Formula, Symmetry, System, Method, IP [eV]
(112̄0) Zn₂Cd₂S₃Se surface, No. 160, slab thickness = 8.0 Å, DFT-LDA, 6.01
magnesium lead fluoride (MgPbF₆), No. 148, "(112̄0) surface plane, slab thickness = 5.3 Å", r2SCAN+SOC, 9.80
lithium lanthanum arsenide (Li₃LaAs₂), No. 164, "(101̄0) surface plane, slab thickness = 11.2 Å", HSE12s, 4.22
cadmium zinc telluride (CdZnTe₂), No. 26, "(110) surface plane, slab thickness = 7.7 Å", HSE12, 5.95
Cu2ZrS3, P21/m, "sheet, 1 layer", HISS, 6.29
(100) AlZnNO surface, No. 29, slab thickness = 13.7 Å, DFT-LDA, 5.77
cesium manganese chloride (Cs₂MnCl₆), No. 225, "(110) surface plane, slab thickness = 14.3 Å", DFT (r2SCAN), 7.10
(100) Ag₂MgSiS₄ surface, No. 121, slab thickness = 11.0 Å, DFT (PBEsol), 6.34
(100) Al₄InPSb₄ surface, No. 82, slab thickness = 19.2 Å, DFT (PBEsol), 5.00
calcium lead bromide (Ca₂PbBr₆), No. 12, "isolated sheet, 1L", rVV10, 7.17
(001) ullmannite-type BiIrSe surface, -, slab thickness = 12.6 Å, r2SCAN+D3(BJ)-ATM, 4.74
tantalum tin oxide (Ta₂SnO₆), No. 12, "(010) surface plane, slab thickness = 3.8 Å", mBEEF, 6.12